Computed values

Compound & Case & Method & Remark & Polarisation switching barrier [meV per formula unit] & Energy of the switched state relative to the initial state, with the dopant sites unchanged [meV per formula unit] & Switched charge density along c divided by two (Ps) [μC/cm2] \\
\hline
polar orthorhombic (Pca21) HfO2 with Y on 6.25% of the cation sites, Sc on 6.25% of the cation sites and compensating vacancies on 3.12% of the O sites & stress-free, one quasi-random Hf28Y2Sc2O62 cell, uniform polarization reversal with oxygen crossing the cation planes, through Pbcm & r2SCAN+rVV10 & not checked against measurements & 167.0 & -1.4 & 69.7 \\